Simulation summary

1. LiAgNpCl6 (P-31c): r²SCAN+U sizes of spin moments (with spin-orbit coupling, Np) 2.74 μB, net spin moment (with spin-orbit coupling) 2.87 μB per formula unit
2. NaCe2TaO6 (P21/c): r²SCAN+U sizes of spin moments (with spin-orbit coupling, Ce) 0.93 μB, net spin moment (with spin-orbit coupling) 1.98 μB per formula unit
3. RbNp2Br11 (Ibam): r²SCAN+U sizes of spin moments (with spin-orbit coupling, Np) 2.30 μB
4. Ni2RhPt3 (P4/mmm): r2SCAN sizes of spin moments (with spin-orbit coupling, Ni) 0.96 μB, sizes of spin moments (with spin-orbit coupling, Rh) 0.99 μB, sizes of spin moments (with spin-orbit coupling, Pt) 0.42 μB, net spin moment (with spin-orbit coupling) 3.98 μB per formula unit
5. VTeS (C2/m): r²SCAN+rVV10 sizes of spin moments (with spin-orbit coupling, V) 1.35 μB
6. Rb3LiOsO4 (C2/c): r2SCAN sizes of spin moments (with spin-orbit coupling, Os) 0.78 μB
7. CuMnTe2 (P-4m2): r²SCAN+rVV10 sizes of spin moments (with spin-orbit coupling, Cu) 0.15 μB, sizes of spin moments (with spin-orbit coupling, Mn) 4.17 μB, net spin moment (with spin-orbit coupling) 4.03 μB per formula unit
8. UTiF7 (P21): r²SCAN+U sizes of spin moments (with spin-orbit coupling, U) 1.58 μB, sizes of spin moments (with spin-orbit coupling, Ti) 0.70 μB, net spin moment (with spin-orbit coupling) 2.88 μB per formula unit